G₀W₀@r2SCAN (with r2SCAN's spin-orbit coupling added) gives AuAgNa₂O₂ [#69] a calculated least direct gap by G0W0 with spin-orbit coupling of 2.93 eV and a calculated excess of the least direct gap over the band gap by G0W0 with spin-orbit coupling of 0.17 eV.
G₀W₀@r2SCAN (with r2SCAN's spin-orbit coupling added) predicts that Cd₃SiO₅ [#160] has a calculated least direct gap by G0W0 with spin-orbit coupling of 2.09 eV and a calculated excess of the least direct gap over the band gap by G0W0 with spin-orbit coupling of 0.23 eV.
G₀W₀@r2SCAN (with r2SCAN's spin-orbit coupling added) gives PbCaS₂ [#141] a calculated least direct gap by G0W0 with spin-orbit coupling of 1.75 eV and a calculated excess of the least direct gap over the band gap by G0W0 with spin-orbit coupling of 0.02 eV.
G₀W₀@r2SCAN (with r2SCAN's spin-orbit coupling added) predicts that SrLaO(OH)Se [R-3m] has a calculated least direct gap by G0W0 with spin-orbit coupling of 3.77 eV and a calculated excess of the least direct gap over the band gap by G0W0 with spin-orbit coupling of 0.00 eV.
G₀W₀@r2SCAN (with r2SCAN's spin-orbit coupling added) gives wurtzite AlAs [#186] a calculated least direct gap by G0W0 with spin-orbit coupling of 2.84 eV and a calculated excess of the least direct gap over the band gap by G0W0 with spin-orbit coupling of 0.17 eV.
G₀W₀@r2SCAN (with r2SCAN's spin-orbit coupling added) gives β-Bi₂O₃ a calculated least direct gap by G0W0 with spin-orbit coupling of 2.64 eV and a calculated excess of the least direct gap over the band gap by G0W0 with spin-orbit coupling of 0.03 eV.
G₀W₀@r2SCAN (with r2SCAN's spin-orbit coupling added) predicts that Ba₃V₆O₁₉ [#1] has a calculated least direct gap by G0W0 with spin-orbit coupling of 4.84 eV and a calculated excess of the least direct gap over the band gap by G0W0 with spin-orbit coupling of 0.02 eV.
G₀W₀@r2SCAN (with r2SCAN's spin-orbit coupling added) gives Zr₅Lu₂O₁₃ [#119] a calculated least direct gap by G0W0 with spin-orbit coupling of 4.61 eV and a calculated excess of the least direct gap over the band gap by G0W0 with spin-orbit coupling of 0.00 eV.
G₀W₀@r2SCAN (with r2SCAN's spin-orbit coupling added) predicts that Ca3GeSe3S [Pmn21] has a calculated least direct gap by G0W0 with spin-orbit coupling of 1.47 eV and a calculated excess of the least direct gap over the band gap by G0W0 with spin-orbit coupling of 0.01 eV.
G₀W₀@r2SCAN (with r2SCAN's spin-orbit coupling added) gives Ga₂CaO₄ [#33] a calculated least direct gap by G0W0 with spin-orbit coupling of 5.71 eV and a calculated excess of the least direct gap over the band gap by G0W0 with spin-orbit coupling of 0.00 eV.
G₀W₀@r2SCAN (with r2SCAN's spin-orbit coupling added) predicts that InScO₃ [#161] has a calculated least direct gap by G0W0 with spin-orbit coupling of 4.80 eV and a calculated excess of the least direct gap over the band gap by G0W0 with spin-orbit coupling of 0.00 eV.
G₀W₀@r2SCAN (with r2SCAN's spin-orbit coupling added) gives HfAg₂I₂Cl₄ [#13] a calculated least direct gap by G0W0 with spin-orbit coupling of 3.45 eV and a calculated excess of the least direct gap over the band gap by G0W0 with spin-orbit coupling of 0.12 eV.